First-principles data

1. low-density a-InGaZnO4 (ρ = 5.53 g/cm³), O atom (bonded to 1 Ga and 2 Zn; 3.45 Å from the defect) at an O vacancy holding one H (charge +1; as H on metal; the missing O was bonded to 1 Ga and 2 Zn; nearest metals Ga at 1.7 Å, Zn at 2.0 Å, Ga at 3.0 Å, Zn at 3.1 Å and Ga at 3.7 Å): LAK on r2SCAN geometries (remark: such values missed their lab check; a learned potential made the glass) ¹⁷O quadrupolar coupling constant C_Q -5.10 MHz